First-principles data

| compound | space group | system | method | remark | result |
|---|---|---|---|---|---|
| CsLuZr2O6 | Amm2 | at 1.5 GPa | PBEsol | - | directional harmonic mean hole mass ⟨1/mh*⟩⁻¹ 1.730 m₀ |
| tetragonal ZrPbO₂Se | P4/mmm, No. 123 | - | LDA | - | directional harmonic mean hole mass ⟨1/mh*⟩⁻¹ 0.170 m₀ |
| monoclinic SnGe₂O₆ | C2, No. 5 | - | LDA | doubtful: it relaxed to a cell whose proportions differ from the given one's by over 8% | directional harmonic mean hole mass ⟨1/mh*⟩⁻¹ 2.463 m₀ |
| Mo4SSe3Te4 | Pm | - | LDA | - | directional harmonic mean hole mass ⟨1/mh*⟩⁻¹ 1.059 m₀ |
| orthorhombic TaBiSn₂O₆ | Pmm2, No. 25 | - | vdW-DF-C09 | doubtful | directional harmonic mean hole mass ⟨1/mh*⟩⁻¹ 1.806 m₀ |
| tetragonal InMn₂NaSe₄ | I4̄2m, No. 121 | - | optB88-vdW | - | directional harmonic mean hole mass ⟨1/mh*⟩⁻¹ 1.614 m₀; largest local magnetic moment (spin contribution) 4.257 μB |
| rhombohedral Hf₃Si₃N₈ | R3, No. 146 | - | BLYP | - | directional harmonic mean hole mass ⟨1/mh*⟩⁻¹ 1.537 m₀ |
| rock-salt NaBr | Fm3̄m, No. 225 | -2.4% biaxial strain in the (001) plane | AM05 | - | directional harmonic mean hole mass ⟨1/mh*⟩⁻¹ 0.990 m₀; strain-induced change in total energy 5.783 meV/atom; mean in-plane stress σ∥ (positive = tensile) -1.247 GPa |
| monoclinic NbTaY₂O₈ | C2, No. 5 | - | PBE+rVV10L | - | directional harmonic mean hole mass ⟨1/mh*⟩⁻¹ 1.797 m₀ |
| Zn2SSe | P3m1 | +2% biaxial strain in the (0001) plane | mBJ | - | directional harmonic mean hole mass ⟨1/mh*⟩⁻¹ 0.653 m₀ |
| ZrHfS₄ | - | nanosheet, +1.5% biaxial strain in its plane | WC | - | directional harmonic mean hole mass ⟨1/mh*⟩⁻¹ 0.256 m₀ |
| rhombohedral Zn₃Cd₂S₄Se | R3m, No. 160 | - | revPBE+D3(BJ) | - | directional harmonic mean hole mass ⟨1/mh*⟩⁻¹ 0.403 m₀ |